monoclinic hafnium oxide, complex of a tin-for-hafnium substitution and hydrogen in an interstitial position (Sn_Hf–H_i), net spin 0 μB at charge -1 and 1 μB at charge -2, in a metastable form at charge -2 by HSE06 + one-dimensional multiphonon theory (remark: one charge is never the lowest (negative U); the pair isn't bound at some charges; from an extrapolated curve; such values missed their lab check badly, and real capture can be far faster) => direct nonradiative multiphonon electron capture cross section at room temperature, initial charge state -1 1.8e-17 cm², direct nonradiative multiphonon electron capture cross section at T = 150 K, initial charge state -1 2.3e-18 cm², direct nonradiative multiphonon electron capture cross section at T = 450 K, initial charge state -1 5.2e-17 cm², direct multiphonon rate coefficient for electron capture at room temperature into the defect with initial charge q = -1 1.6e-10 cm³/s, local Arrhenius activation energy of the electron-capture cross-section σ_n at about 300 K, trap charge -1 before capture 0.07 eV
monoclinic gallium oxide, complex of a sulfur-for-oxygen substitution and a vacancy on the oxygen sublattice (SO–VO), on the O site with 3 Ga neighbours at a mean 1.91 Å and the O site with 3 Ga neighbours at a mean 1.91 Å, net spin 1 μB at charge +1 and 0 μB at charge 0, in a metastable form at charge 0 by r²SCAN + one-dimensional multiphonon theory with HSE06 coupling (remark: one charge is never the lowest (negative U); near or past the s-wave limit, so it only shows fast capture; such values missed their lab check badly, and real capture can be far faster) => direct nonradiative multiphonon electron capture cross section at room temperature, initial charge state +1 2.9e-12 cm²
zinc-blende GaAs (space group F-43m), O on As's site next to interstitial H, net spin 0 μB at charge +2 and 1 μB at charge +1 by HISS + one-dimensional multiphonon theory with HSE06 coupling (remark: one charge is never the lowest (negative U); one vibration describes it poorly; such values missed their lab check badly, and real capture can be far faster) => hole capture cross-section σ_p at room temperature via direct multiphonon emission, defect charge q = +1 before capture 8.5e-16 cm²
quartz-type germanium dioxide, aluminum-for-germanium substitution (AlGe), net spin 2 μB at charge +1 and 1 μB at charge 0, in a metastable form at charge +1 by HSE06 + one-dimensional multiphonon theory (remark: a real capture probably passes through an excited state; from an extrapolated curve; near or past the s-wave limit, so it only shows fast capture; such values missed their lab check badly, and real capture can be far faster) => hole capture cross-section σ_p at room temperature via direct multiphonon emission, defect charge q = 0 before capture 5.4e-15 cm², hole capture cross-section σ_p at 150 K via direct multiphonon emission, defect charge q = 0 before capture 5.3e-15 cm², hole capture cross-section σ_p at 450 K via direct multiphonon emission, defect charge q = 0 before capture 5.8e-15 cm², direct multiphonon hole capture coefficient at room temperature for the defect in charge state 0 2e-08 cm³/s, activation energy of the hole capture cross section near 300 K for charge state 0 0.00 eV
GaN (gallium nitride), complex of an arsenic-for-nitrogen substitution and a nitrogen self-interstitial (As_N–N_i), net spin 0 μB at charge +3 and 1 μB at charge +2 by HSE06 + one-dimensional multiphonon theory (remark: it has rearranged away from the named sites; one charge is never the lowest (negative U); one vibration describes it poorly; from an extrapolated curve; near or past the s-wave limit, so it only shows fast capture; such values missed their lab check badly, and real capture can be far faster) => direct nonradiative multiphonon electron capture cross section at room temperature, initial charge state +3 5.5e-13 cm², direct nonradiative multiphonon electron capture cross section at T = 150 K, initial charge state +3 1.2e-12 cm², direct nonradiative multiphonon electron capture cross section at T = 450 K, initial charge state +3 3.4e-13 cm², direct multiphonon rate coefficient for electron capture at room temperature into the defect with initial charge q = +3 1.4e-05 cm³/s, local Arrhenius activation energy of the electron-capture cross-section σ_n at about 300 K, trap charge +3 before capture -0.03 eV
Ge (germanium), palladium on a lattice site (PdGe), net spin 1 μB at charge +1 and 0 μB at charge 0 by HISS + one-dimensional multiphonon theory with HSE06 coupling (remark: the spin is unsure; such values missed their lab check badly, and real capture can be far faster) => hole capture cross-section σ_p at room temperature via direct multiphonon emission, defect charge q = 0 before capture 6.3e-14 cm²
ordered Hf0.5Zr0.5O2 (space group #7), complex of a scandium-for-hafnium substitution and a vacancy on the oxygen sublattice (ScHf–VO), on the O site with 2 Hf + 1 Zr neighbours at a mean 2.11 Å, net spin 1 μB at charge -2 and 0 μB at charge -3, in a metastable form at charge -2 by DD-r²SCAN + one-dimensional multiphonon theory with HSE06 coupling (remark: the pair isn't bound at some charges; depends on where the coupling is taken; such values missed their lab check badly, and real capture can be far faster) => direct nonradiative multiphonon electron capture cross section at room temperature, initial charge state -2 1.1e-16 cm²
hexagonal La2O3 (space group P-3m1), F on O's site, on the O site with 6 La neighbours at a mean 2.73 Å, net spin 0 μB at charge +1 and 1 μB at charge 0 by HISS + one-dimensional multiphonon theory with HSE06 coupling (remark: from an extrapolated curve; other routes probably dominate; such values missed their lab check badly, and real capture can be far faster) => direct nonradiative multiphonon electron capture cross section at room temperature, initial charge state +1 2.2e-15 cm²
InGaZnO4 (IGZO) (space group #10), complex of a nitrogen-for-oxygen substitution and a zinc antisite on the gallium site (NO–ZnGa), with its cations ordered, on the O site with 2 Ga + 2 Zn neighbours at a mean 2.03 Å, net spin 1 μB at charge -1 and 0 μB at charge -2 by HISS + one-dimensional multiphonon theory with HSE06 coupling (remark: the pair isn't bound at some charges; such values missed their lab check badly, and real capture can be far faster) => direct nonradiative multiphonon electron capture cross section at room temperature, initial charge state -1 3.5e-18 cm²
InP (indium phosphide), sodium-for-indium substitution (NaIn), net spin 1 μB at charge -1 and 0 μB at charge -2 by DD-r²SCAN + one-dimensional multiphonon theory with HSE06 coupling (remark: from an extrapolated curve; such values missed their lab check badly, and real capture can be far faster) => direct nonradiative multiphonon electron capture cross section at room temperature, initial charge state -1 6.6e-21 cm²
cubic yttrium oxide (space group #206), aluminum-for-yttrium substitution (AlY), on the Y site with 6 O neighbours at a mean 2.28 Å, net spin 0 μB at charge 0 and 1 μB at charge -1 by r²SCAN + one-dimensional multiphonon theory with HSE06 coupling (remark: the carrier changes its orbital on the way; from an extrapolated curve; such values missed their lab check badly, and real capture can be far faster) => direct nonradiative multiphonon electron capture cross section at room temperature, initial charge state 0 5.5e-17 cm²
rhombohedral LaAlO3 (space group R-3c), vanadium (V, which isn't a vacancy) on Al's site, net spin 2 μB at charge 0 and 3 μB at charge -1 by HSE06 + one-dimensional multiphonon theory (remark: such values missed their lab check badly, and real capture can be far faster) => direct nonradiative multiphonon electron capture cross section at room temperature, initial charge state 0 9e-17 cm², direct nonradiative multiphonon electron capture cross section at T = 150 K, initial charge state 0 1.3e-16 cm², direct nonradiative multiphonon electron capture cross section at T = 450 K, initial charge state 0 7.1e-17 cm², direct multiphonon rate coefficient for electron capture at room temperature into the defect with initial charge q = 0 1.4e-09 cm³/s, local Arrhenius activation energy of the electron-capture cross-section σ_n at about 300 K, trap charge 0 before capture -0.01 eV
Si (silicon), complex of bismuth on a lattice site and sulfur on a lattice site (BiSi–SSi), net spin 0 μB at charge +1 and 1 μB at charge 0 by r²SCAN + one-dimensional multiphonon theory with HSE06 coupling (remark: it has rearranged away from the named sites; depends on the cell's size; from an extrapolated curve; other routes probably dominate; such values missed their lab check badly, and real capture can be far faster) => direct nonradiative multiphonon electron capture cross section at room temperature, initial charge state +1 2.7e-14 cm²
ZnO, Tc incorporated on the Zn sublattice, total magnetization (μB): 3 for q = +2, 4 for q = +1, metastable minimum for q = +2 by DD-r²SCAN + one-dimensional multiphonon theory with HSE06 coupling (remark: from an extrapolated curve; such values missed their lab check badly, and real capture can be far faster) => hole capture cross-section σ_p at room temperature via direct multiphonon emission, defect charge q = +1 before capture 2e-21 cm²
bixbyite indium oxide (space group #206), complex of a magnesium-for-indium substitution and a vacancy on the indium sublattice (MgIn–VIn), on the In site with 6 O neighbours at a mean 2.18 Å and the In site with 6 O neighbours at a mean 2.19 Å, net spin 4 μB at charge +2 and 3 μB at charge +1 by DD-r²SCAN + one-dimensional multiphonon theory with HSE06 coupling (remark: the same atoms are lower as another defect; from an extrapolated curve; other routes probably dominate; such values missed their lab check badly, and real capture can be far faster) => direct nonradiative multiphonon electron capture cross section at room temperature, initial charge state +2 6.1e-19 cm²
rutile (titanium dioxide), hydrogen in an interstitial position (H_i), net spin 0 μB at charge +1 and 1 μB at charge 0 by HISS + one-dimensional multiphonon theory with HSE06 coupling (remark: depends on the cell's size; from an extrapolated curve; other routes probably dominate; such values missed their lab check badly, and real capture can be far faster) => direct nonradiative multiphonon electron capture cross section at room temperature, initial charge state +1 2.9e-16 cm²
GaP (gallium phosphide), arsenic-for-gallium substitution (AsGa), net spin 0 μB at charge +2 and 1 μB at charge +1 by r²SCAN + one-dimensional multiphonon theory with HSE06 coupling (remark: the same atoms are lower as another defect; other routes probably dominate; depends on where the coupling is taken; such values missed their lab check badly, and real capture can be far faster) => hole capture cross-section σ_p at room temperature via direct multiphonon emission, defect charge q = +1 before capture 1.5e-18 cm²
monoclinic zirconia, manganese-for-zirconium substitution (MnZr), net spin 4 μB at charge +1 and 3 μB at charge 0 by HSE06 + one-dimensional multiphonon theory (remark: the spin is unsure; the host also self-traps holes; from an extrapolated curve; near or past the s-wave limit, so it only shows fast capture; such values missed their lab check badly, and real capture can be far faster) => hole capture cross-section σ_p at room temperature via direct multiphonon emission, defect charge q = 0 before capture 1.3e-14 cm², hole capture cross-section σ_p at 150 K via direct multiphonon emission, defect charge q = 0 before capture 1.5e-14 cm², hole capture cross-section σ_p at 450 K via direct multiphonon emission, defect charge q = 0 before capture 1.1e-14 cm², direct multiphonon hole capture coefficient at room temperature for the defect in charge state 0 8.1e-08 cm³/s, activation energy of the hole capture cross section near 300 K for charge state 0 -0.01 eV
tetragonal strontium titanate (space group #140), gold-for-titanium substitution (AuTi), net spin 0 μB at charge +1 and 1 μB at charge 0 by HSE06 + one-dimensional multiphonon theory (remark: one charge is never the lowest (negative U); the carrier changes its orbital on the way; depends on the cell's size; may include a distortion of the host itself; such values missed their lab check badly, and real capture can be far faster) => hole capture cross-section σ_p at room temperature via direct multiphonon emission, defect charge q = 0 before capture 3.8e-17 cm², hole capture cross-section σ_p at 150 K via direct multiphonon emission, defect charge q = 0 before capture 2.8e-17 cm², hole capture cross-section σ_p at 450 K via direct multiphonon emission, defect charge q = 0 before capture 5.1e-17 cm², direct multiphonon hole capture coefficient at room temperature for the defect in charge state 0 2.5e-10 cm³/s, activation energy of the hole capture cross section near 300 K for charge state 0 0.02 eV
alpha-Al2O3 (space group R-3c), As on Al's site, net spin 0 μB at charge +2 and 1 μB at charge +1 by HISS + one-dimensional multiphonon theory with HSE06 coupling (remark: one charge is never the lowest (negative U); from an extrapolated curve; other routes probably dominate; such values missed their lab check badly, and real capture can be far faster) => direct nonradiative multiphonon electron capture cross section at room temperature, initial charge state +2 3.3e-17 cm²
4H-SiC (space group P63mc), N on C's site next to interstitial N, on the quasi-cubic site of C, net spin 0 μB at charge +2 and 1 μB at charge +1 by r²SCAN + one-dimensional multiphonon theory with HSE06 coupling (remark: the pair isn't bound at some charges; such values missed their lab check badly, and real capture can be far faster) => hole capture cross-section σ_p at room temperature via direct multiphonon emission, defect charge q = +1 before capture 4.9e-19 cm²
MgO (magnesium oxide), platinum-for-magnesium substitution (PtMg), net spin 2 μB at charge 0 and 1 μB at charge -1 by HSE06 + one-dimensional multiphonon theory (remark: from an extrapolated curve; such values missed their lab check badly, and real capture can be far faster) => direct nonradiative multiphonon electron capture cross section at room temperature, initial charge state 0 1.6e-14 cm², direct nonradiative multiphonon electron capture cross section at T = 150 K, initial charge state 0 2.2e-14 cm², direct nonradiative multiphonon electron capture cross section at T = 450 K, initial charge state 0 1.3e-14 cm², direct multiphonon rate coefficient for electron capture at room temperature into the defect with initial charge q = 0 3.1e-07 cm³/s, local Arrhenius activation energy of the electron-capture cross-section σ_n at about 300 K, trap charge 0 before capture -0.01 eV
cubic Sc2O3 (space group Ia-3), N on O's site, net spin 1 μB at charge +2 and 0 μB at charge +1 by DD-r²SCAN + one-dimensional multiphonon theory with HSE06 coupling (remark: such values missed their lab check badly, and real capture can be far faster) => hole capture cross-section σ_p at room temperature via direct multiphonon emission, defect charge q = +1 before capture 1.4e-20 cm²
alpha-quartz silica, complex of a zirconium-for-silicon substitution and hydrogen in an interstitial position (Zr_Si–H_i), net spin 1 μB at charge 0 and 0 μB at charge -1, in a metastable form at charge 0 by HSE06 + one-dimensional multiphonon theory (remark: one charge is never the lowest (negative U); one vibration describes it poorly; depends on where the coupling is taken; such values missed their lab check badly, and real capture can be far faster) => direct nonradiative multiphonon electron capture cross section at room temperature, initial charge state 0 1.7e-14 cm², direct nonradiative multiphonon electron capture cross section at T = 150 K, initial charge state 0 1.7e-14 cm², direct nonradiative multiphonon electron capture cross section at T = 450 K, initial charge state 0 2e-14 cm², direct multiphonon rate coefficient for electron capture at room temperature into the defect with initial charge q = 0 2.9e-07 cm³/s, local Arrhenius activation energy of the electron-capture cross-section σ_n at about 300 K, trap charge 0 before capture 0.01 eV
tetragonal rutile tin dioxide, mercury-for-tin substitution (HgSn), net spin 1 μB at charge +1 and 2 μB at charge 0 by HSE06 + one-dimensional multiphonon theory (remark: other routes probably dominate; such values missed their lab check badly, and real capture can be far faster) => direct nonradiative multiphonon electron capture cross section at room temperature, initial charge state +1 1.3e-18 cm², direct nonradiative multiphonon electron capture cross section at T = 150 K, initial charge state +1 6.1e-19 cm², direct nonradiative multiphonon electron capture cross section at T = 450 K, initial charge state +1 3.8e-18 cm², direct multiphonon rate coefficient for electron capture at room temperature into the defect with initial charge q = +1 3.1e-11 cm³/s, local Arrhenius activation energy of the electron-capture cross-section σ_n at about 300 K, trap charge +1 before capture 0.06 eV, hole capture cross-section σ_p at room temperature via direct multiphonon emission, defect charge q = 0 before capture 2e-18 cm²
Cu2O (cuprous oxide) (space group #224), nitrogen-for-oxygen substitution (NO), net spin 2 μB at charge +1 and 1 μB at charge 0 by HSE06 + one-dimensional multiphonon theory (remark: such values missed their lab check badly, and real capture can be far faster) => hole capture cross-section σ_p at room temperature via direct multiphonon emission, defect charge q = 0 before capture 1.4e-15 cm², hole capture cross-section σ_p at 150 K via direct multiphonon emission, defect charge q = 0 before capture 2.4e-15 cm², hole capture cross-section σ_p at 450 K via direct multiphonon emission, defect charge q = 0 before capture 1.1e-15 cm², direct multiphonon hole capture coefficient at room temperature for the defect in charge state 0 1.2e-08 cm³/s, activation energy of the hole capture cross section near 300 K for charge state 0 -0.02 eV
2H-molybdenum disulfide, chlorine-for-sulfur substitution (ClS), net spin 0 μB at charge +1 and 1 μB at charge 0 by HISS + one-dimensional multiphonon theory with HSE06 coupling (remark: other routes probably dominate; such values missed their lab check badly, and real capture can be far faster) => hole capture cross-section σ_p at room temperature via direct multiphonon emission, defect charge q = 0 before capture 6e-19 cm²
wurtzite AlN (space group P63mc), As on N's site, net spin 2 μB at charge +2 and 1 μB at charge +1 by r²SCAN + one-dimensional multiphonon theory with HSE06 coupling (remark: the spin is unsure; other routes probably dominate; such values missed their lab check badly, and real capture can be far faster) => hole capture cross-section σ_p at room temperature via direct multiphonon emission, defect charge q = +1 before capture 4e-22 cm²
beta-silicon nitride, complex of an oxygen-for-nitrogen substitution and hydrogen in an interstitial position (O_N–H_i), on the N site with 3 Si neighbours at a mean 1.74 Å, net spin 1 μB at charge -1 and 0 μB at charge -2, in a metastable form at charge -1 by r²SCAN + one-dimensional multiphonon theory with HSE06 coupling (remark: one charge is never the lowest (negative U); it has rearranged away from the named sites; the pair isn't bound at some charges; one vibration describes it poorly; such values missed their lab check badly, and real capture can be far faster) => direct nonradiative multiphonon electron capture cross section at room temperature, initial charge state -1 1.7e-17 cm²